First-principles data

r²SCAN+SOC predicts that a neutral P-on-Al antisite defect (P_Al) (6-fold site) in hexagonal Ba₅Al₅P [P-6m2] (44-site supercell, all Δμ = 0 relative to the elemental phases) has a ΔEf of -0.40 eV. LDA predicts that the neutral Sr vacancy (V_Sr) (11-fold site) in trigonal Sr₆ZnBi₂ [P31m] (27-site supercell, all Δμ = 0 relative to the elemental phases) (remark: doubtful: it includes the strain energy of another functional's geometry) has a ΔEf of 1.02 eV. MACE-MPA-0 (machine-learned potential) gives a neutral Ir-on-Ti antisite defect (Ir_Ti) (site 1 of 2) in tetragonal Ti₅TaIr₂ [P-4m2] (32-site supercell, all Δμ = 0 relative to the elemental phases) a ΔEf of -0.85 eV. r²SCAN predicts that a neutral Sc self-interstitial (Scᵢ) in tetragonal ScPd₅Si [P4/mmm] (28-site supercell, all Δμ = 0 relative to the elemental phases) has a ΔEf of -0.56 eV. PBEsol predicts that a neutral Tb vacancy in TbCo3B2 [P6/mmm] (36-atom cell, from the pure elements) has a ΔEf of 4.36 eV. PET-OMat-S (machine-learned potential) predicts that the neutral Sc vacancy (V_Sc) (site 4 of 4) in orthorhombic Sc₅In₂AlN₈ [C222] (48-site supercell, all Δμ = 0 relative to the elemental phases) has a ΔEf of 8.50 eV. PBEsol predicts that a neutral In vacancy in In2GaP2As [I-4m2] (30-atom cell, from the pure elements) has a ΔEf of 3.28 eV. HSE06 gives the neutral Si vacancy (V_Si) in inverse Heusler Fe₂CoSi (32-site supercell, all Δμ = 0 relative to the elemental phases) (remark: doubtful: it includes the strain energy of another functional's geometry) a ΔEf of 1.84 eV. r²SCAN+SOC predicts that a neutral Si self-interstitial (Siᵢ) in tetragonal Zr₅TaSi₄ [P4/m] (30-site supercell, all Δμ = 0 relative to the elemental phases) (remark: doubtful: it includes the strain energy of another functional's geometry) has a ΔEf of 0.59 eV. PBEsol gives the neutral In vacancy (V_In) (next to 1 Hg and 5 Te) in monoclinic In₄HgTe₃ [P2/c] (32-site supercell, all Δμ = 0 relative to the elemental phases) a ΔEf of 0.62 eV. SOGGA predicts that a neutral Ag-on-Cu antisite defect (Ag_Cu) (site 3 of 3) in monoclinic Ag₂Cu₃NiSn₂ [Pm] (32-site supercell, all Δμ = 0 relative to the elemental phases) (remark: doubtful: it includes the strain energy of another functional's geometry) has a ΔEf of -0.10 eV. LDA gives the neutral Mo vacancy (V_Mo) (site 2 of 2) in trigonal TiMoSiC₃ [P3m1] (48-site supercell, all Δμ = 0 relative to the elemental phases) (remark: doubtful: it includes the strain energy of another functional's geometry) a ΔEf of 3.51 eV.